r²SCAN predicts that the (100) facet of monoclinic Sc5TaC4 in C2/m, #12 (top layer Sc2C, then ScTaC2) has a half the trace of the surface stress tensor (tensile positive) of 1.0 N/m.
r²SCAN gives the (001) facet of orthorhombic SmAuAl in Pnma, #62 (top layer Al, then Au) a work function of 4.1 eV.
r²SCAN predicts that the Mg_Hf–Ti_Hf pair in monoclinic HfZrO4 in Pc, #7 (ordered alloy structure) (remark: the host may rearrange around Mg_Hf–Ti_Hf(+2); the host may rearrange around Mg_Hf(+1); a lower state of Mg_Hf(+1) may be missing) has a complex binding energy (energy cost of separating the pair) for (Mg_Hf-Ti_Hf)^+2 formed from Mg_Hf^+1 + Ti_Hf^+1 of 0.32 eV.
r2SCAN+rVV10 with HSE06 band edges predicts that Sb_Se in rhombohedral CdGaSbSe in R3m, #160 has a transition level ε(0/-1) measured from the VBM of 0.03 eV and a transition level ε(0/-1) measured down from the CBM of 0.94 eV.
r²SCAN gives the (111) facet of L12 ScPd3 (top layer ScPd3, then ScPd3) a work function of 4.4 eV.
r2SCAN+rVV10 with HSE06 band edges predicts that V_Nb in orthorhombic LiNb6Cl19 in Pmma, #51 (4j, frac. coords. 0.19 0.5 0.28) (remark: further charges may be stable) has a luminescence band width at 300 K for capture of a hole by the defect with charge -1 of 0.21 eV.
r2SCAN+rVV10 gives the (0001) facet of 1T-HfS2 in P-3m1, #164 (top layer S, then Hf) a cleavage energy per unit area of 19.5 meV Å⁻² and a half the trace of the surface stress tensor (tensile positive) of -0.1 N/m.
r2SCAN with HSE06 band edges gives Eu_Zn in sphalerite ZnSe (growth conditions giving the lowest defect formation energy) (remark: further charges may be stable) a defect formation energy of the 0 charge state for EF at the valence band edge of 1.75 eV.